[DFT-PBEsol] CoNiAgSb4 (No. 12): volume = 20.0 Å³ per atom
[DFT-HSE06] In5Ge (Cmmm): theoretical band gap = 0.00 eV
[DFT-HSE06] CaPd2Ga3 (No. 191), aluminum substitutional on gallium, 1 out of 18: density of states within about 0.4 eV of the Fermi level = 0.351 states/eV per atom
[r²SCAN+rVV10] Hf4Co7Ge6 (No. 229), nickel substitutional on cobalt (6-fold site), 1 out of 14: density of states within about 0.4 eV of the Fermi level = 0.510 states/eV per atom
[DFT-HSE06] Zn3S2Te (P63mc), (10-10) surface, 3.4 Å film: surface energy = 0.41 J/m²
[HSE06+D3(BJ)] HfTi2Te6 (No. 162), two-dimensional structure, 2-layer-thick film (remark: doubtful): work function = 4.77 eV
[DFT-r2SCAN] In6TeO12 (No. 148), sulfur substitutional on oxygen (2-fold site), x_S = 4.17%: lattice constant a = 9.673 Å, lattice constant c = 9.129 Å, mean distance from the doped site to its nearest neighbour = 2.373 Å, change in volume per atom = 3.189 %
[MACE-MPA-0 (machine-learned potential)] Sr3BeN2O(110) slab (No. 123), 7.9 Å thick: surface energy = 0.55 J/m²
[DFT-HSE06] Cu2SiSe4(101) slab (No. 121), 9.5 Å thick (remark: doubtful: it includes the strain energy of another functional's geometry): surface energy = 0.18 J/m²
[DFT-HSE06] LuMoO4Cl(010) slab (No. 2), 11.9 Å thick: surface energy = 0.35 J/m²
[MS2] gamma-zirconium monohydride: density of states within about 0.4 eV of the Fermi level = 0.525 states/eV per atom
[rev-vdW-DF2] Sr2N2I (No. 2): density of states within about 0.4 eV of the Fermi level = 0.412 states/eV per atom